Simulation summary

r2SCAN+rVV10 gives C9H14BrNO (space group Cc) a nearest-neighbour C–H distance of 1.09 Å, a nearest-neighbour O–N distance of 1.28 Å, a nearest-neighbour C–N distance of 1.30 Å and a nearest-neighbour C–Br distance of 1.97 Å.
r2SCAN+rVV10 predicts that KNaSnS2 (space group C2/m) has a Na NQCC (absolute value) of 0.533 MHz, a max. NQR freq. (Na) of 0.275 MHz, an electric field gradient Vzz at Sn of -23.9 ×10²¹ V/m² and an asymmetry parameter of the electric field gradient at Sn of 0.28.
r2SCAN shifted to the HSE06 gap+SOC gives RbTlCaCl4 (space group I4mm) a refractive index for 589 nm light polarised normal to the c axis of 1.75 and a refractive index for 589 nm light polarised parallel to the c-axis of 1.79.
r²SCAN predicts that RhPt6Au (space group C2/m) has an average spin moment ms per Rh site including the moments it induces of 1.12 μB.
r²SCAN gives TaMn2Ni9 (space group P4/mmm) a magnetic moment per atom of 0.93 Bohr magnetons per atom.
GW (G0W0 from r2SCAN) predicts that BaCaCdSb2 (space group Cmc2_1) has a calculated lowest direct bandgap of 1.32 eV, a spectral weight of the quasiparticle peak at the VBM of 0.77, a Z(CBM) of 0.77, a calculated Eg^SOC of 0.92 eV and a calculated spin-orbit-corrected direct band-gap energy of 1.19 eV.
r²SCAN gives cubic dicalcium silicide a me* of 0.49 m₀.
r²SCAN predicts that YNbON2 (space group P1) has a hole effective mass at 2 degrees from the crystallographic a direction of 0.89 m₀, a hole eff. mass (c direction) of 1.6 m₀ and a hole effective mass at 2° from the normal to the ac plane of 9.7 m₀.
r²SCAN gives Hf2Zr7 (space group P-62m) a real relative permittivity (n² − k²) at 633 nm of -0.53 and an Im(ε) at 633 nm of 28.
r²SCAN gives Nd2Co2SiC (space group Immm) a net non-4f magnetic moment of 0.00 μB per formula unit.
r²SCAN predicts that CaNiCu11 (space group C2/m) has a calcium 3d density of states at the Fermi energy per eV per calcium atom of 0.28, a nickel 3d density of states at the Fermi energy per eV per nickel atom of 0.67 and a copper 3d density of states at the Fermi energy per eV per copper atom of 0.11.
r2SCAN+rVV10 shifted to the HSE06 gap gives Cs3PdCl7 (space group P4/mbm) a refractive index for 589 nm light polarised normal to the c axis of 2.18 and a refractive index for 589 nm light polarised parallel to the c-axis of 2.09.
r2SCAN+rVV10 shifted to the HSE06 gap predicts that C10H13ClN3O3P (space group P-1) has a static refractive index n(0) of 1.72, a high-frequency dielectric constant of 2.95, a refractive index at 589 nm of 1.76, a birefringence in the long-wavelength limit of 0.326, a birefringence (λ = 589 nm) of 0.388 and an Abbe coefficient of 21.
r²SCAN predicts that Mg4CuAu2 (space group R-3m) has a copper 3d density of states at the Fermi energy per eV per copper atom of 0.057 and a gold 5d density of states at the Fermi energy per eV per gold atom of 0.032.
r2SCAN+rVV10 gives Ba2Pd4SnBi3 (space group P-4m2) a ΔHf of -0.71 eV/atom.
r2SCAN+rVV10 gives C5H6OS2 (space group P21/c) an elastic tensor component C44 of 9.4 GPa, an elastic tensor component C55 of 4.6 GPa, an elastic tensor component C66 of 3.3 GPa, an elastic tensor component C15 of 1.9 GPa, an elastic tensor component C25 of 1.7 GPa and an elastic tensor component C35 of 0.9 GPa.
r2SCAN+U predicts that Ce3CCl5 (space group C2/c) has an electron effective mass along b of 27 m₀.
r²SCAN gives Cu5Ga2Al (space group I4/mmm) a calculated band gap of 0.00 eV.
r²SCAN predicts that GdCoGa5 (space group P4/mmm) has a V/N of 17.1 A^3/atom.
r²SCAN predicts that NaCl-type erbium monosulfide has an unscreened Drude plasma energy of 7.28 eV, a lowest plasmon energy of 3.22 eV, a spectral width of the transmission window above the plasmon of 0.00 eV, a localised surface plasmon Q factor (−ε1/ε2) for 633 nm light of 4.8, a total solar absorptance of an opaque surface of 18 % and a daylight transmittance of a 10 nm film of 74 %.
r2SCAN+rVV10 predicts that KSmS2 (space group R-3m) has a B0 of 47 GPa.
r2SCAN+rVV10 gives Sr3As (space group R-3m) a magnetic moment per atom of 0.18 Bohr magnetons per atom.
r²SCAN gives Tc3P (space group I-42m) a B0 of 273 GPa.
HSE06 predicts that Th6BCl15 (space group Im-3m) has a calculated band gap of 0.00 eV.